A sheet of Sn2SO was studied in GGA-PBE (remark: doubtful), where its E_vac − E_VBM equals 5.1 eV.